| Crystal | Symmetry | Functional | Volume [Å³/atom] |
|---|---|---|---|
| Al<sub>6</sub>AuLa | P4/mmm, #123 | DFT-r2SCAN | 20.0 |
| Pb2SSe | I41/amd | DFT-r2SCAN | 28.1 |
| AgSrBa<sub>2</sub> | Pnma, #62 | DFT-r2SCAN | 47.9 |
| HgB<sub>2</sub>C<sub>8</sub>N<sub>8</sub> | P-3m1, #164 | r²SCAN+D3(BJ)+SOC | 16.4 |